{"formula": "(100) Ir3Zn surface", "sg": "Imm2", "case": "slab thickness = 5.4 Å", "xc": "PBEsol", "average nearest-neighbour interatomic distance [Å]": 2.472, "geometric slab thickness excluding atomic radii [Å]": 5.001, "minimum distance between any two atoms [Å]": 2.381}
{"formula": "BaMg3", "sg": "Fm-3m", "xc": "HSE06", "density of electronic states g(E) within roughly 0.2 eV on either side of the Fermi level [states/eV per atom]": 0.712}
{"formula": "Pt3NiSe8", "sg": "R-3m", "case": "Au substituting for Pt, 1 in 12", "xc": "r2SCAN", "density of electronic states g(E) within roughly 0.4 eV on either side of the Fermi level [states/eV per atom]": 0.269}
{"formula": "MgPSe3", "case": "S substituting for Se in a sheet, 1 in 24", "xc": "HSE06", "E_vac − E_CBM [eV]": 3.52}